Calculated properties

1. bare GaN(10-10), ordered monolayer of the phosphonic acid C4H11O3P (R-PO(OH)2 → RPO3H* + H*, R = butyl, H* on a surface anion): rev-vdW-DF2 (remark: not checked against measurements; a small difference, which magnifies errors; at one density or more, protons moved, so the layer isn't quite the equation's product) differential reaction energy per molecule from 2.43 to 3.04 molecules/nm² (negative = favorable) -5.7 eV, differential reaction energy per molecule from 3.04 to 4.06 molecules/nm² (negative = favorable) -1.9 eV
2. clean wz-ZnO(10-10) surface, ordered monolayer of the phosphonic acid C12H11O3P (R-PO(OH)2 → RPO3H* + H*, R = biphenyl-4-yl, H* on a surface anion): optB88-vdW on rev-vdW-DF2 geometries (remark: not checked against measurements; a small difference, which magnifies errors; at one density or more, protons moved, so the layer isn't quite the equation's product) differential reaction energy per molecule from 2.39 to 2.98 molecules/nm² (negative = favorable) -4.3 eV, differential reaction energy per molecule from 2.98 to 3.98 molecules/nm² (negative = favorable) -3.4 eV
3. bare (110)-oriented RuAl surface, ordered monolayer of the thiol C4H10S (R-SH → RS* + ½ H2, R = butyl): BEEF-vdW on rev-vdW-DF2 geometries (remark: not checked against measurements; r2SCAN+rVV10's magnetism here may be an artefact; a small difference, which magnifies errors) differential reaction energy per molecule from 3.19 to 3.99 molecules/nm² (negative = favorable) -2.4 eV, differential reaction energy per molecule from 3.99 to 5.32 molecules/nm² (negative = favorable) -1.1 eV
4. bare monoclinic HfO2(-111), ordered monolayer of the carboxylic acid C7HF5O2 (R-COOH → RCOO* + H*, R = pentafluorophenyl, H* on a surface anion): optB88-vdW on rev-vdW-DF2 geometries (remark: not checked against measurements; a small difference, which magnifies errors) differential reaction energy per molecule from 2.29 to 3.44 molecules/nm² (negative = favorable) -3.1 eV
5. bare (110)-oriented RuO2 surface, ordered monolayer of the phosphonic acid C18H39O3P (R-PO(OH)2 → RPO3H* + H*, R = octadecyl, H* on a surface anion): optB88-vdW on rev-vdW-DF2 geometries (remark: not checked against measurements; r2SCAN+rVV10's magnetism here may be an artefact; a small difference, which magnifies errors; at one density or more, a proton has passed between the heads, so the equation gives their average form; at one density or more, without spin, though the layer may be magnetic) differential reaction energy per molecule from 2.55 to 3.40 molecules/nm² (negative = favorable) -3.7 eV
6. clean Ta(110), ordered monolayer of the thiol C12H10S (R-SH → RS* + ½ H2, R = biphenyl-4-yl): rev-vdW-DF2 (remark: not checked against measurements; a small difference, which magnifies errors; at one density or more, a packing with broken molecules is lower, so the layer may not last) differential reaction energy per molecule from 3.72 to 4.35 molecules/nm² (negative = favorable) -3.3 eV
7. bare rutile SnO2(110), ordered monolayer of the carboxylic acid C12H24O2 (R-COOH → RCOO* + H*, R = undecyl, H* on a surface anion): optB88-vdW on rev-vdW-DF2 geometries (remark: not checked against measurements; sensitive to the slab's thickness; a small difference, which magnifies errors; at one density or more, not every molecule is bonded to the surface; at one density or more, protons moved, so the layer isn't quite the equation's product) differential reaction energy per molecule from 3.11 to 4.66 molecules/nm² (negative = favorable) -2.2 eV